PET-MAD-S 1.6+D3(BJ) (machine-learned potential) run on PbSiN2 (R3m) finished: formation energy = -0.3 eV/atom